Calculated properties

alpha-calcium nitride, temperature: 300 K by DFT-r2SCAN => four-phonon scattering as a percentage of all scattering of heat-carrying phonons 3, percentage contribution of tunneling to thermal conductivity 12
chromium carbodiimide (Cr2(CN2)3) [#167], temperature: 600 K by DFT-r2SCAN => four-phonon scattering as a percentage of all scattering of heat-carrying phonons 11, percentage contribution of tunneling to thermal conductivity 5
BaPt(PO4)2 [C2/m], at 300 K by DFT-r2SCAN => four-phonon scattering as a percentage of all scattering of heat-carrying phonons 13, percentage contribution of tunneling to thermal conductivity 7
Ge2O7ScY [#5], temperature: 300 K by DFT-r2SCAN => four-phonon scattering as a percentage of all scattering of heat-carrying phonons 25, percentage contribution of tunneling to thermal conductivity 14
Al2B2O7Sr [#167], temperature: 300 K by DFT-r2SCAN => four-phonon scattering as a percentage of all scattering of heat-carrying phonons 12, percentage contribution of tunneling to thermal conductivity 17
BaCuO4 [#2], temperature: 300 K by DFT-r2SCAN => four-phonon scattering as a percentage of all scattering of heat-carrying phonons 9, percentage contribution of tunneling to thermal conductivity 6
α-cristobalite silica, temperature: 300 K by DFT-r2SCAN => four-phonon scattering as a percentage of all scattering of heat-carrying phonons 8, percentage contribution of tunneling to thermal conductivity 8
potassium lanthanum tetraphosphate (KLaP4O12) [#4], temperature: 300 K by DFT-r2SCAN => four-phonon scattering as a percentage of all scattering of heat-carrying phonons 11, percentage contribution of tunneling to thermal conductivity 33